Formula & Case & Method & Remark & C_Q(¹¹⁵In) [MHz] & Quadrupole asymmetry parameter η \\
\hline
a-InGaZnO$_{4}$ model prepared by cooling at 3 K/ps & In atom (bonded to 5 O; 3.27 Å from the defect) at interstitial H (charge -1; as H on metal; nearest metals Zn at 1.6 Å, Zn at 1.7 Å, Ga at 2.7 Å, In at 2.9 Å and In at 3.3 Å) & r²SCAN & such values missed their lab check, which had only other elements; a learned potential made the glass; usually not the lowest form at this charge & -236 & 0.74 \\